Computed values

compound & symmetry & case & functional & remark & result \\
\hline
SbSeCl & C2/m & - & DFT-LDA & - & volume 25.6 Å³ per atom \\
Sn3PbS8 & P422 & - & r2SCAN meta-GGA & - & volume 22.9 Å³ per atom \\
intermetallic NiSn4 & Fmmm & - & HSE12s & - & calculated band gap 0.00 eV \\
solid hydrogen peroxide (HO) & P41212 & at 4 GPa & rVV10 & - & lowest optical phonon at the zone centre (negative if imaginary) 119.3 cm⁻¹ \\
BeZn3TeS3 & Cm & - & DFT (PBEsol) & - & mean electronic relative permittivity 6.732; long-wavelength refractive index (mean over directions) 2.595 \\
SnO & Pmn21 & +2.4% shear strain between [100] and [001] & rVV10 & without LO-TO splitting & highest zone-center phonon 460 cm⁻¹ \\
CdSiF6 & R-3 & - & AM05 & - & volume 12.0 Å³ per atom \\
Mg2V2O7 (magnesium vanadium oxide) & C2/m & - & optB88-vdW & doubtful & electron effective mass 2.23 electron masses \\